Simulation summary

1. HgBeTe2 (space group Cm): r2SCAN + spin-orbit coupling valence-band spin splitting 9 meV, VB spin-splitting coefficient α 0.60 eV Å, conduction-band spin splitting 3 meV, CB spin-splitting coefficient α 0.29 eV Å
2. triclinic Y(HSO<sub>4</sub>)<sub>3</sub>·H<sub>2</sub>O (space group P-1): r2SCAN + spin-orbit coupling valence-band spin splitting 0.00 meV, VB spin-splitting coefficient α 0.00 eV Å, conduction-band spin splitting 0.00 meV, CB spin-splitting coefficient α 0.00 eV Å
3. triclinic C<sub>20</sub>H<sub>28</sub>N<sub>2</sub>O<sub>10</sub> (space group P-1): r2SCAN + spin-orbit coupling valence-band spin splitting 0.00 meV, VB spin-splitting coefficient α 0.00 eV Å, conduction-band spin splitting 0.00 meV, CB spin-splitting coefficient α 0.00 eV Å
4. orthorhombic HgZnTe<sub>2</sub> (space group Pmn2<sub>1</sub>): r2SCAN + spin-orbit coupling valence-band spin splitting 0.00 meV, VB spin-splitting coefficient α 0.52 eV Å, conduction-band spin splitting 0.00 meV, CB spin-splitting coefficient α 0.52 eV Å
5. monoclinic LaAlTe<sub>3</sub> (space group C2/m): r2SCAN + spin-orbit coupling valence-band spin splitting 0.00 meV, VB spin-splitting coefficient α 0.00 eV Å, conduction-band spin splitting 0.00 meV, CB spin-splitting coefficient α 0.00 eV Å
6. SrTaO2N (space group Pc): r2SCAN + spin-orbit coupling valence-band spin splitting 0.00 meV, VB spin-splitting coefficient α 0.09 eV Å, conduction-band spin splitting 7 meV, CB spin-splitting coefficient α 0.23 eV Å
7. orthorhombic CsHg<sub>2</sub>F<sub>5</sub> (space group Immm): r2SCAN + spin-orbit coupling valence-band spin splitting 0.00 meV, VB spin-splitting coefficient α 0.00 eV Å, conduction-band spin splitting 0.00 meV, CB spin-splitting coefficient α 0.00 eV Å
8. monoclinic PTeSe<sub>3</sub> (space group P2<sub>1</sub>/c): r2SCAN + spin-orbit coupling valence-band spin splitting 0.00 meV, VB spin-splitting coefficient α 0.00 eV Å, conduction-band spin splitting 0.00 meV, CB spin-splitting coefficient α 0.00 eV Å